Simulation summary

Au in an interstitial position in GaAs (gallium monoarsenide) (charge +1) was studied in DFT-r2SCAN (remark: such values missed their lab check; one k-point can split like atoms by about 0.3 eV), where its initial-state contribution to the As 3d XPS binding-energy shift from the pristine crystal, averaged over 3 atoms 2.5 Å from the defect centre equals 0.41 eV, its initial-state chemical shift of the arsenic 3d binding energy for one atom 3.6 Å from the centre of the defect, referenced to the perfect lattice equals 0.26 eV, its initial-state contribution to the As 3d XPS binding-energy shift from the pristine crystal, averaged over 3 atoms 3.7 Å from the defect centre equals 0.26 eV and its initial-state chemical shift of the arsenic 3d binding energy for one atom 4.7 Å from the centre of the defect, referenced to the perfect lattice equals 0.31 eV.